Q: What does r2SCAN give for tetragonal Ta4Rh5Sb5(312) surface (I-4) (terminated by Sb (out of RhSb) over Ta2Rh3Sb (out of Ta4Rh4Sb4) and RhSb)?
A: The E_vac − E_F is 4.28 eV.

Q: What does r2SCAN give for the (001) surface of Ti3Ta3Si4 (Amm2) (ending in half a plane of Si over Ti)?
A: The E_vac − E_F is 4.32 eV.